First-principles data

TaNF2(a) + H(a) → TaNF(a) + HF(a) on an ε-TaN(10-11) slab terminated by N atoms was studied in harmonic transition-state theory on RPBE//rev-vdW-DF2 (remark: the saddle is only one stage's, and another may be higher; freeing the products takes more than this barrier; DFT didn't follow the whole path; a reactant or product has no intact minimum), where its log10 of the forward rate constant in site⁻¹ s⁻¹ at 200 °C and unit coverages equals -15.5, its log10 of the forward rate constant in site⁻¹ s⁻¹ at 300 °C and unit coverages equals -10.2 and its log10 of the forward rate constant in site⁻¹ s⁻¹ at 400 °C and unit coverages equals -6.5.